DFT results

DFT-LDA run on MnFeS3 in P2_1/m, monoclinic, (010) surface, 6.5 Å thick film (remark: doubtful) finished: net magnetic moment μ = 0.3 Bohr magnetons per atom
hybrid DFT (HSE06) run on BiP in P2/m, monoclinic, neutral P vacancy (VP), 32 atoms per supercell finished: mean density of states in a window of roughly ±0.4 eV centred on E_F = 0.191 states/eV per atom
vdW-DF-cx run on Al8C3N4 in R-3m, Cl substituting for N (site 2 of 2), 1 in 12 finished: mean density of states in a window of roughly ±0.4 eV centred on E_F = 0.122 states/eV per atom
DFT (PBEsol) run on Y2ZnGa3 in P3m1, (11-20) surface, 6.5 Å film finished: electron work function = 4.1 eV
WC run on La2AuZnSi2 in P-6m2, hexagonal, neutral La vacancy (VLa), 24 atoms per supercell finished: mean density of states in a window of roughly ±0.4 eV centred on E_F = 0.529 states/eV per atom
hybrid DFT (HSE06) run on La6P5S in C2/m, monoclinic, (010) surface, 12.6 Å thick film (remark: doubtful: it includes the strain energy of another functional's geometry) finished: E_surf = 1.4 J m⁻²
hybrid DFT (HSE06) run on ordered In0.6Al0.3Ga0.1P0.2As0.8 in C2, monoclinic finished: crystal density = 4.913 g/cm^3, average nearest-neighbor distance = 2.513 Å, unit-cell edge length a = 5.867 Å, b-axis lattice constant = 29.48 Å, c-axis lattice parameter = 5.866 Å, conventional unit-cell parameter β = 90.15 deg
DFT (r2SCAN) run on BaCu in R-3m, rhombohedral finished: unit-cell edge length a = 4.453 Å, c-axis lattice parameter = 25.05 Å
r²SCAN+rVV10 run on BaScAgS2Se in Cmcm finished: calculated largest E_g near the Fermi energy = 1.345 eV, calculated energy of the lowest unoccupied state relative to the highest occupied state = 1.345 eV
r²SCAN+SOC run on Ta3Mo5 in I4mm finished: mean density of states in a window of roughly ±0.2 eV centred on E_F = 0.467 states/eV per atom
r²SCAN+D3(BJ) run on Ba2ThCu2Se5 in C2/m, monoclinic, neutral Cu vacancy (VCu), 30-atom supercell, referenced to the pure elements finished: defect formation energy = 0.7 eV
DFT (PBEsol) run on Sr2HfSnO6 in I4/m, tetragonal, (100) surface, 8.5 Å thick film finished: E_surf = 1.3 J m⁻²
r²SCAN+rVV10 run on VRuNiGa in I-4m2, tetragonal, (100) surface, 3.8 Å thick film finished: E_surf = 2.6 J m⁻²
PET-MAD-S 1.6 (machine-learned potential) run on orthorhombic RuB2, Lu atom occupying a Ru lattice site (LuRu), 1 of 8 replaced finished: substitution energy = 1.9 eV
DFT (r2SCAN) run on ordered AlP0.8Sb0.2 in Cm, monoclinic, neutral P interstitial (P_i), 30 atoms per supercell finished: largest displacement magnitude among host-lattice atoms = 0.751 Å
DFT-LDA run on In3Al3P4Sb2 in P1, triclinic, neutral Sb interstitial (Sb_i), 48-atom supercell, referenced to the pure elements (remark: doubtful: it includes the strain energy of another functional's geometry) finished: defect formation energy = 2.2 eV
HSE06+D3 run on CuF3 in C2/m, monoclinic, freestanding sheet, thickness of 2 layers finished: calculated band gap E_g = 3.6 eV
DFT (r2SCAN) run on ordered Cd0.25Hg0.75Se0.25Te0.75 in R3m, rhombohedral, Sb atom occupying a Se lattice site (SbSe), 1 of 4 replaced finished: substitution energy = 1.2 eV
DFT (PBEsol) run on TiMoAl6 in P4/mmm, tetragonal, neutral N interstitial defect (N_i), 32-atom supercell, referenced to the pure elements finished: defect formation energy = -0.3 eV
HSE12 run on La2Zn2CdGa2 in C2/m, monoclinic finished: mean density of states in a window of roughly ±0.4 eV centred on E_F = 0.414 states/eV per atom, mixing energy relative to La2Zn3Ga2 and La2Cd3Ga2 in the C2/m structure = -25.16 meV/atom
DFT (PBEsol) run on LaSeCl in Pnma, orthorhombic, (100) surface, 18.8 Å thick film finished: E_surf = 0.7 J m⁻²
OFR2 run on Ca2AuCuP2 in P-6m2, neutral Au-on-Ca antisite, 24-atom cell (remark: doubtful: the average over energy may be far from the value at the Fermi level itself, and can even change the other way) finished: mean density of states in a window of roughly ±0.4 eV centred on E_F = 0.121 states/eV per atom
hybrid DFT (HSE06) run on Cd2GeSe4 in I-42m, tetragonal, (101) surface, 21.0 Å thick film finished: calculated band gap E_g = 2.3 eV
DFT-LDA run on In5AlSb6 in P3m1, trigonal, As atom occupying a Sb lattice site (AsSb) (site 4 of 6), 1 of 18 replaced (remark: doubtful: it includes the strain energy of another functional's geometry) finished: substitution energy = -0.1 eV
DFT (r2SCAN) run on Li3AgO4 in Pmmm, orthorhombic finished: calculated band gap E_g = 0.0 eV
DFT (PBEsol) run on CaCu2Zn9 in P6/mmm, hexagonal, neutral Zn vacancy (VZn) (8-fold site), 36 atoms per supercell finished: mean density of states in a window of roughly ±0.4 eV centred on E_F = 0.282 states/eV per atom
DFT-LDA run on Ti4MoIr3 in I4/mmm, tetragonal, (100) surface, 10.9 Å thick film finished: mean density of states in a window of roughly ±0.2 eV centred on E_F = 0.651 states/eV per atom
MACE-MPA-0 (machine-learned potential) run on Sc5C in R-3m, rhombohedral (remark: without LO-TO splitting) finished: highest phonon wavenumber at q = 0 (without LO–TO splitting) = 425 cm⁻¹
DFT (r2SCAN) run on BaPd2P4 in I4/mmm, tetragonal finished: volume per atom = 20 A^3/atom
DFT (PBEsol) run on AgIn5Sb in I4mm, tetragonal, (100) surface, 4.9 Å thick film (remark: doubtful) finished: mean density of states in a window of roughly ±0.2 eV centred on E_F = 0.364 states/eV per atom
r²SCAN+rVV10 run on FrRbCu2Te2 in Cm, (010) surface, 6.5 Å film finished: CBM depth below vacuum = 2.2 eV
DFT-LDA run on Rb2HOBr in P21/m, (010) surface, 8.8 Å film finished: CBM depth below vacuum = 1.9 eV